First-principles data

With DFT (r2SCAN), we obtain for Mg₄CdSeTe₄ (space group No. 166) a volume of 26 Å³/atom.
With PET-OMAD-S (machine-learned potential), we obtain for VMoTi₂Si₄ (space group No. 47) a lowest optical phonon at the zone centre (negative if imaginary) of -90.78 cm⁻¹.